HfN3Ti2 (Immm), anion: N | r²SCAN | ΔE_hydrolysis (to NH3): -1.79 eV per H₂O
MoN3TiV (R3), anion: N | r²SCAN | ΔE_hydrolysis (to NH3): -1.01 eV per H₂O
Cd5Sn3Ge2N10 (I-4), anion: N | r²SCAN | ΔE_hydrolysis (to NH3): -0.59 eV per H₂O
La11Cr4ThN20 (P4), anion: N | r²SCAN | ΔE_hydrolysis (to NH3): -2.23 eV per H₂O